How well do first-principles methods describe Ca(ClO4)2·4H2O (P-1)?

Density. Calculations give 2.23 g/cm³ with r2SCAN+rVV10 and 2.18 g/cm³ with r2SCAN+D3. In the lab it is 2.1 g/cm³.

Formation energy. Calculations give -0.923 eV/atom with r2SCAN+D3 and -0.936 eV/atom with r2SCAN+rVV10. In the lab it is -1949 kJ/mol for Ca(ClO4)2(H2O)4, or -0.8783 eV/atom (formation enthalpy).